Simulation summary

Calculations on InGaB2N4 (#121) (uniaxially strained by +1.6% along [001]) with DD-PBE0 yield a calculated lowest direct bandgap of 3.065 eV.
With LDA (VWN), we obtain for Ti3S2Se4 (#156) a density of states N(E) averaged over approximately EF ± 0.2 eV of 0.297 states/eV per atom.
With LMBJ, we obtain for Ca5TeSe4 (#71) (remark: doubtful) an electron effective mass m* of 0.46 m₀.
With HSE, we obtain for HgZn4STe4 (#82) a cell volume per atom of 28.0 Å³/atom.